According to GGA-PBEsol, BaB2GeO6 (R-3) has an enthalpy of formation of -2.48 eV atom⁻¹. At the r2SCAN+D4 level, Ag1 Li1 O4 Rb2 Th1 (Cm) shows an enthalpy of formation of -2.17 eV atom⁻¹. At the r2SCAN+D3(BJ)-ATM level, Ba4 Lu1 O10 Y3 (Cm) shows an enthalpy of formation of -3.40 eV atom⁻¹. At the WC level, Li1 Sb1 Se2 (R$\bar{3}$m) (remark: doubtful: it includes the strain energy of another functional's geometry) shows an enthalpy of formation of -0.65 eV atom⁻¹. At the DFT-LDA level, CdSnPAs (R3m) shows an enthalpy of formation of -0.03 eV atom⁻¹. At the r²SCAN level, Ge1 La1 Zn1 (P4/nmm) shows an enthalpy of formation of -0.43 eV atom⁻¹. According to MACE-MPA-0 (machine-learned potential), CuAl3As2S2 (P-4m2) has an enthalpy of formation of -0.61 eV atom⁻¹. At the DFT-LDA level, Ag1 Cu1 Ga1 (Cc) (remark: doubtful: it includes the strain energy of another functional's geometry) shows an enthalpy of formation of -0.02 eV atom⁻¹. According to r²SCAN, V2PtGa (P4/mmm) has an enthalpy of formation of -0.47 eV atom⁻¹. At the r2SCAN-L level, As1 Ni1 Sc2 (Amm2) shows an enthalpy of formation of -0.95 eV atom⁻¹. At the GGA-PBEsol level, Ni2 Pd1 Sn1 (P6$_{3}$/mmc) shows an enthalpy of formation of -0.17 eV atom⁻¹. At the r2SCAN+rVV10 level, zircon-type ScPO$_{4}$ shows an enthalpy of formation of -3.23 eV atom⁻¹. At the DFT-LDA level, At3 In1 (C2/m) shows an enthalpy of formation of -0.55 eV atom⁻¹. At the PET-OMat-S (machine-learned potential) level, As1 Ga1 In2 N2 (P3m1) shows an enthalpy of formation of 0.02 eV atom⁻¹. At the GAM level, In2HfBr6 (C2/m) shows an enthalpy of formation of -1.12 eV atom⁻¹. At the r2SCAN-L level, Ca8 Co1 Pt1 (Fm$\bar{3}$m) shows an enthalpy of formation of -0.15 eV atom⁻¹.